diamond cubic silicon [Fd-3m, no. 227], W_i defect, charge +1, spin 1/2, about C3v symmetry, nucleus: Si with 4 Si at 2.35 to 2.37 Å, 5.93 Å from the atom with the most spin, mean of 3 alike | HSE06 (remark: sensitive to the k-mesh; the isotropic part lacks core polarization) | isotropic ²⁹Si hyperfine parameter A_iso: -7.22 MHz | ²⁹Si dipolar hyperfine coupling T (A∥ = a_iso + 2T): -0.98 MHz